Within r2SCAN+rVV10, a (310) slab of Cu2SnSe2S (Cmc2_1) is found to have a work function φ of 5.2 eV.